First-principles data

- Lu2Sc4WN8 in C2/m, (110) surface: DFT (LDA) surface energy γ 1.3 J m⁻²
- P-phase NaNbO3 in Pbcm: DFT (r2SCAN) compression modulus 119 GPa; vs expt.: bulk modulus = 157.5 GPa (298 K)
- Cu(NO3)2 in Cmc21, orthorhombic, along: 0 1 0: r2SCAN+U+rVV10 ideal tensile strength 1.4 GPa, tensile strain at maximum stress 12 %
- ThHf2N4 in Pnma, neutral N vacancy, N-rich: DFT (r2SCAN) ΔEf 2.5 eV
- ZnMo2O4 in C2/m, monoclinic: r2SCAN+U compression modulus 105 GPa
- MgNiIr5CdB2 in P2/m, monoclinic: DFT (r2SCAN) (remark: −0.98 eV and −0.62 eV on other faces) ΔE_ads(H2O) at the r²SCAN level -1.07 eV
- Ti2Ru3Ga2 in I4/mmm, tetragonal: SCAN magnetic moment 0.0 Bohr magnetons per atom
- LiTlBr4 in P21/c, monoclinic: r2SCAN+rVV10 calculated band gap 2.0 eV
- GdZr7O15F in P1, triclinic, temperature: 1000: PET-OMat corrected by r2SCAN, by classical dynamics mean linear thermal expansion coefficient from 300 to 1000 K by molecular dynamics with a DFT-corrected potential 10.5 ppm/K
- TaVHgC in P-3m1, trigonal, (0001) facet: DFT (r2SCAN) Ead (intact H2O, r2SCAN) -0.20 eV
- (C16H17ONSe)(C16H17O2N) in P1, triclinic: G0W0 with spin-orbit coupling calculated band gap 4.7 eV
- Cd(NH3)2F2 in C2/m, monoclinic: hybrid DFT (HSE06) calculated Eg (direct) 6.36 eV
- Ba4La2Fe3GaO12F2 in Pmma, orthorhombic: r2SCAN+U Young's modulus (Y) 153 GPa
- ordered SnTe0.5Se1.5 in R-3m, rhombohedral: r2SCAN+rVV10 ΔHf -0.3 eV atom⁻¹
- InGaF4 in Cc, (31-1) surface: DFT (r2SCAN) surface energy γ 0.4 J m⁻²
- Li2Mg5In2O9 in C2/m, monoclinic: r2SCAN+rVV10 compression modulus 149 GPa